Calculated properties

Q: What does revPBE give for tetragonal Y6AlC2Pb (space group P4/mmm)?
A: The calculated electronic band gap is 0.0 eV.

Q: What does PBE+D3(BJ) give for rhombohedral GaAlSe2Te (space group R3m)?
A: The formation enthalpy is -0.5 eV/atom.

Task: estimate the DFT (PBEsol) result for rhombohedral HgGeSb2 (space group R3m).
Answer: unit cell dimension a 4.496 Å, c-axis length 21.69 Å, volumetric mass density 6.781 g/cm3, nearest-neighbor distance averaged over all atoms 2.687 Å, shortest Sb nearest-neighbour distance 2.628 Å and longest Sb–X distance (X = first-shell neighbor) 2.819 Å

Task: estimate the DFT (PBEsol) result for orthorhombic ordered TiSi0.75Ge0.25 (space group Fmmm) (-2.4% uniaxial strain along [001]).
Answer: density of states N(E) averaged over approximately EF ± 0.2 eV 0.571 states/eV per atom, strain energy 2.353 meV/atom and uniaxial tensile stress (negative in compression) -2.074 GPa